Calculated properties

In2SbP in P4mm
functional: PBE+D3(BJ)
density ρ: 6.433 g/cm³
mean NN distance: 2.792 Å
unit-cell edge length a: 4.646 Å
c lattice constant: 4.573 Å
mean P-site bond distance (CN = 4): 2.734 Å

BrF3 (bromine(III) fluoride) in Cmc21, [001] axis strained uniaxially by +2%
functional: DFT (LDA)
directionally averaged hole effective mass (harmonic mean): 1.925 mₑ